compound; symmetry; system; functional; remark; Arrhenius activation energy at 300 °C of the net-transport (not tracer) diffusivity of Y (along b) [eV]; log10 of the net-transport (not tracer) diffusivity of Y in cm²/s at 100 °C (along b); log10 of the net-transport (not tracer) diffusivity of Y in cm²/s at 300 °C (along b); log10 of the net-transport (not tracer) diffusivity of Y in cm²/s at 400 °C (along b)
YSi; Cmcm; 0.2 at.% excess Si; PBEsol + transition-state theory with r2SCAN vibrations; "the same calculation in r2SCAN missed its lab check on diffusion in compounds; a lower path may exist"; 2.38; -37.3; -26.1; -22.9